Task: estimate the PBEsol result for WTiSiN (No. 25).
Answer: Poisson's ratio (Voigt–Reuss–Hill average) 0.302, longitudinal sound speed in the polycrystalline material 6.453 km/s, transverse elastic wave velocity in the polycrystal 3.436 km/s and θ$_D$ from elastic constants 492.2 K

Task: estimate the optB86b-vdW result for Rh$_7$Al (No. 225).
Answer: Poisson's ratio (Voigt–Reuss–Hill average) 0.266, longitudinal sound speed in the polycrystalline material 6.309 km/s, transverse elastic wave velocity in the polycrystal 3.564 km/s and θ$_D$ from elastic constants 493.2 K

Task: estimate the PBEsol result for Li$_7$P (No. 225).
Answer: Poisson's ratio (Voigt–Reuss–Hill average) 0.341

Q: What does PBEsol give for CaLaIrIn (No. 38)?
A: The Poisson's ratio (Voigt–Reuss–Hill average) is 0.315, the longitudinal sound speed in the polycrystalline material is 3.459 km/s, the transverse elastic wave velocity in the polycrystal is 1.798 km/s and the θ$_D$ from elastic constants is 202.1 K.

Q: What does optPBE-vdW give for ScNbRh$_4$ (No. 216)?
A: The Poisson's ratio (Voigt–Reuss–Hill average) is 0.314, the longitudinal sound speed in the polycrystalline material is 5.770 km/s, the transverse elastic wave velocity in the polycrystal is 3.007 km/s and the θ$_D$ from elastic constants is 396.0 K.

Q: What does PBEsol give for Zr$_2$ZnIn (No. 65)?
A: The Poisson's ratio (Voigt–Reuss–Hill average) is 0.304, the longitudinal sound speed in the polycrystalline material is 4.729 km/s, the transverse elastic wave velocity in the polycrystal is 2.509 km/s and the θ$_D$ from elastic constants is 309.4 K.

Task: estimate the HSE06 result for Hf$_8$CN (No. 225).
Answer: Poisson's ratio (Voigt–Reuss–Hill average) 0.278, longitudinal sound speed in the polycrystalline material 4.306 km/s, transverse elastic wave velocity in the polycrystal 2.389 km/s and θ$_D$ from elastic constants 298.3 K

Q: What does r2SCAN give for Ta$_3$Ru (No. 223)?
A: The Poisson's ratio (Voigt–Reuss–Hill average) is 0.317, the longitudinal sound speed in the polycrystalline material is 4.905 km/s, the transverse elastic wave velocity in the polycrystal is 2.537 km/s and the θ$_D$ from elastic constants is 329.0 K.

Task: estimate the PBEsol result for VMo (No. 74).
Answer: Poisson's ratio (Voigt–Reuss–Hill average) 0.341, longitudinal sound speed in the polycrystalline material 6.387 km/s, transverse elastic wave velocity in the polycrystal 3.136 km/s and θ$_D$ from elastic constants 434.4 K

Task: estimate the PBEsol result for CaPdF$_6$ (No. 225).
Answer: Poisson's ratio (Voigt–Reuss–Hill average) 0.334

Task: estimate the PBEsol result for SrCaAu$_2$ (No. 38).
Answer: Poisson's ratio (Voigt–Reuss–Hill average) 0.316, longitudinal sound speed in the polycrystalline material 3.030 km/s, transverse elastic wave velocity in the polycrystal 1.572 km/s and θ$_D$ from elastic constants 175.7 K

Q: What does LDA give for HfRuCoAl (No. 216)?
A: The Poisson's ratio (Voigt–Reuss–Hill average) is 0.287, the longitudinal sound speed in the polycrystalline material is 5.716 km/s, the transverse elastic wave velocity in the polycrystal is 3.123 km/s and the θ$_D$ from elastic constants is 432.7 K.

Q: What does PBEsol give for CuInCl4 (I-4) (remark: doubtful: two programs disagree under PBEsol)?
A: The Poisson's ratio (Voigt–Reuss–Hill average) is 0.177.

Q: What does LDA give for LiAlSi (No. 216)?
A: The Poisson's ratio (Voigt–Reuss–Hill average) is 0.180, the longitudinal sound speed in the polycrystalline material is 8.323 km/s, the transverse elastic wave velocity in the polycrystal is 5.199 km/s and the θ$_D$ from elastic constants is 668.5 K.

Task: estimate the GAM result for Tl$_4$As$_3$Bi (No. 215).
Answer: Poisson's ratio (Voigt–Reuss–Hill average) 0.295, longitudinal sound speed in the polycrystalline material 2.446 km/s, transverse elastic wave velocity in the polycrystal 1.318 km/s and θ$_D$ from elastic constants 130.8 K

Task: estimate the PBEsol result for BiSbV$_2$O$_8$ (No. 3) (remark: doubtful: two programs disagree under PBEsol).
Answer: Poisson's ratio (Voigt–Reuss–Hill average) 0.119